Calculated properties

ωB97M-V/SMD//B3LYP-D4 run on TS2 structure on the Sn–O cleavage pathway of Sn(OH)2F-OSn(OH)3 (a molecular model of SnO2) reacting with HF in water, 3 further explicit waters, etchant at 1 mol/L, a path on which the metal first binds the new group; at this point: Sn-O breaks and H transfer finished: bond order (Wiberg) of the Sn–O linkage to the departing fragment = 0.05, intrinsic atomic orbital (IAO) charge on the Sn center = 2.03 e, charge of the departing O atom in the intrinsic atomic orbital basis = -0.89 e
ωB97M-V/SMD//B3LYP-D4 run on TS2 (aqueous Sn–O cleavage by HF2⁻, Sn(OH)3-OSn(OH)3 cluster model of SnO2), 2 further explicit waters, etchant at 1 mol/L, a path on which the metal first binds the new group; at this point: Sn-F forms finished: bond order (Wiberg) of the Sn–O linkage to the departing fragment = 0.40, intrinsic atomic orbital (IAO) charge on the Sn center = 2.01 e, charge of the departing O atom in the intrinsic atomic orbital basis = -0.86 e, Wiberg index of the developing Sn···F bond = 0.06